Calculated properties

Compound	Space group	Case	Theory	Remark	Result
Si5C	P3m1	-	r2SCAN meta-GGA	-	lattice constant a 3.598 Å; lattice constant c 8.977 Å; density 2.516 g/cm³; mean distance to the nearest neighbour 2.130 Å; shortest distance from C to its first shell of neighbours 1.915 Å; longest distance from C to its first shell of neighbours 2.152 Å
yttrium nickel boride YNiB2	Amm2	at 2 GPa	HSE06 hybrid DFT	-	computed band gap 0.00 eV
Sr2La2NaLiS2Se4	Amm2	-	r2SCAN meta-GGA	-	energy of formation -2.07 eV per atom
Si4GeSn3	Cmm2	-	HSE06 hybrid DFT	without LO-TO splitting	top optical phonon 439 cm⁻¹